r²SCAN run on cubic Al (aluminum) in Fm3̄m, slip by 1/6[11-2] on (111), 2% biaxial compressive strain in the plane finished: slip vector length = 1.598 Å
RPBE//r2SCAN+rVV10 run on bare Rh(111), reaction SiH2Cl* → SiH2* + Cl* (further dissociation; following SiH2Cl2 → SiH2Cl* + Cl*; the grafted Si is bonded to three Rh of the surface), 0.99 nm² cell (remark: not checked against measurements; its electronic state is in doubt; r2SCAN+rVV10's magnetism here may be an artefact) finished: activation barrier (from the start of the path) = 0.12 eV, reverse barrier = 0.38 eV